Computed values

| compound | space group | functional | remark | formation energy per atom [eV/atom] |
|---|---|---|---|---|
| triclinic C20H28S4 | P-1 | DFT (LDA) | doubtful: it includes the strain energy of another functional's geometry | -0.10 |